## amorphous Al2O3 (7.2 F nm⁻²), reaction AlCl2* + F* + SiCl4(g) → AlCl3* + SiFCl3(g) at a top Al atom (originally bonded to 2 O and 2 F), 1.11 nm² cell
r2SCAN+rVV10 results
remark: not checked against measurements; a state may be metastable; one patch of a glass that a learned potential made; the surface is metastable, as it has a lower form
reaction energy of the ligand's uptake: 0.68 eV

## α-AlF3(01-12), 5c site, reaction Al* + F* + SiH4(g) → AlH* + SiH3F(g) at a top Al atom (originally bonded to 5 F), 1.92 nm² cell
rev-vdW-DF2//r2SCAN+rVV10 results
remark: not checked against measurements; a state may be metastable
reaction energy of the ligand's uptake: 1.05 eV

## amorphous HfO2 (6.7 F nm⁻²), reaction Hf* + F* + SiI4(g) → HfI* + SiFI3(g) at a top Hf atom (originally bonded to 5 F and 1 O), 1.19 nm² cell
r2SCAN+rVV10 results
remark: not checked against measurements; one patch of a glass that a learned potential made; the surface is metastable, as it has a lower form
reaction energy of the ligand's uptake: -0.28 eV